DFT results

[r2SCANh] CaHgTi2O6 in Cmcm: calculated E_g (direct) = 3.33 eV, calculated band gap in the presence of spin-orbit coupling = 3.32 eV, ρ = 6.45 g/cm³, energy above the convex hull of competing phases = 32 meV/atom
[HSEsol] GaGe3PS6 in R3m: calculated E_g (direct) = 1.99 eV, ρ = 3.13 g/cm³, energy above the convex hull of competing phases = 57 meV/atom
[HSEsol] SrAs2Te8Se2 in C222_1: calculated E_g (direct) = 0.93 eV, calculated band gap in the presence of spin-orbit coupling = 0.65 eV, ρ = 5.61 g/cm³, energy above the convex hull of competing phases = 141 meV/atom
[r2SCAN+rVV10] BeTa4Se8 in F-43m: calculated E_g (direct) = 0.13 eV, calculated band gap in the presence of spin-orbit coupling = 0.13 eV
[HSE06] alumotantite (aluminium tantalate): calculated E_g (direct) = 5.03 eV, calculated band gap in the presence of spin-orbit coupling = 4.98 eV
[HSE06] ScRh(BO3)2 in R-3: calculated E_g (direct) = 3.86 eV
[HSE06] GdMnFeO5 in Pbam: calculated E_g (direct) = 3.07 eV, calculated band gap in the presence of spin-orbit coupling = 2.38 eV
[HSE06] MgHgSn2P4 in I-4: calculated E_g (direct) = 1.35 eV
[HSE06] rhombohedral perovskite LAO: calculated E_g (direct) = 5.52 eV, ρ = 6.55 g/cm³, energy above the convex hull of competing phases = -44 meV/atom; vs lab value: band gap = 5.6 eV (perovskite), density = 6.532 g/cm³ (perovskite, from unit-cell volume)
[HSE06] BiOF in Pbcm: calculated E_g (direct) = 4.40 eV, calculated band gap in the presence of spin-orbit coupling = 3.93 eV; vs lab value: BiOF (P4/nmm): band gap = 3.4 eV, band gap = 3.6 eV (approximate value)
[r2SCAN0] Si3As in C2/m: calculated E_g (direct) = 1.64 eV, ρ = 3.04 g/cm³, energy above the convex hull of competing phases = 37 meV/atom
[HSE06] CuGa2AsSe2 in I-4m2: calculated E_g (direct) = 0.89 eV